P63mc CdS(10-10) on C2/m Zn2V2O7(111); r2SCAN+rVV10 with HSE06 band edges; VBO (CdS relative to Zn2V2O7): 2.06 eV; CBO (CdS relative to Zn2V2O7): 0.800 eV
ZrB2(0001) on AlAsO4(0001); r2SCAN+rVV10; shortest interfacial contact distance: 2.03 Å
R-3 La4Ti3O12(0001) on Pnma NdGaO3(110); r2SCAN+rVV10 with HSE06 band edges (remark: 4f levels left out); VBO (La4Ti3O12 relative to NdGaO3): 0.340 eV; CBO (La4Ti3O12 relative to NdGaO3): -0.840 eV
InGaAs2(100) [zincblende (110)] on Ba4Ta2O9(10-10); r2SCAN+rVV10; work of separation W_sep: 0.694 J/m2; shortest interfacial contact distance: 2.14 Å; interface dipole (ID): 1.97 eV
CaO2(001) on Cd2GeAs4(001); r2SCAN+rVV10; work of separation W_sep: 0.820 J/m2; shortest interfacial contact distance: 1.70 Å; interface dipole (ID): -0.180 eV
Ir(100) on TiRe(100), coincidence cell 2; r2SCAN+rVV10; work of separation W_sep: 6.12 J/m2; shortest interfacial contact distance: 2.40 Å; contact potential across the interface: 1.01 eV
Fm-3m Ag(110) on P63/mmc MnBi(10-11), fit 3; r2SCAN+rVV10; work of separation W_sep: 1.86 J/m2; shortest interfacial contact distance: 2.65 Å; contact potential across the interface: 0.635 eV
AlCu gate electrode on amorphous Al2O3; r2SCAN with HSE06 band edges (remark: a learned potential made the glass; doubtful); ΦBp: 4.44 eV
PtGe2/InAs(110) Schottky junction; r2SCAN meta-GGA; interface energy per unit area: 0.664 J/m2
Pbcn W2C(101) on F-43m ScPtSb(110); r2SCAN+rVV10; shortest interfacial contact distance: 2.23 Å; interface dipole (ID): 0.427 eV
Ti5Si3/GaP(100) Schottky junction; r2SCAN meta-GGA; interface energy per unit area: 0.264 J/m2
ZnTe/InGaAs (In content 50%) heterojunction, strained to InAs0.3125P0.6875 (110); HSE06 with spin–orbit coupling; VBO (ZnTe relative to In0.5Ga0.5As): 0.00202 eV; calculated bandgap of ZnTe: 2.01 eV; calculated bandgap of In0.5Ga0.5As: 0.482 eV
AgBr(100)/Ba3MgNb2O9(01-11) junction; r2SCAN+rVV10 with HSE06 band edges; VBO (AgBr relative to Ba3MgNb2O9): 2.04 eV; CBO (AgBr relative to Ba3MgNb2O9): -0.275 eV
CrO2(100) on Al(100); r2SCAN+rVV10; work of separation W_sep: 3.94 J/m2; shortest interfacial contact distance: 1.72 Å; contact potential across the interface: 2.07 eV
CdTe/Zn0.1875Cd0.25Mg0.5625Te heterojunction, strained to CdTe (001); HSE06 with spin–orbit coupling; CBO (Zn0.1875Cd0.25Mg0.5625Te relative to CdTe): 0.584 eV; VBO (CdTe relative to Zn0.1875Cd0.25Mg0.5625Te): 0.307 eV; calculated bandgap of CdTe: 1.27 eV; calculated bandgap of Zn0.1875Cd0.25Mg0.5625Te: 2.16 eV
MgCl2(0001) on B6As(0001); r2SCAN+rVV10; work of separation W_sep: 0.216 J/m2; shortest interfacial contact distance: 3.37 Å; interface dipole (ID): -0.322 eV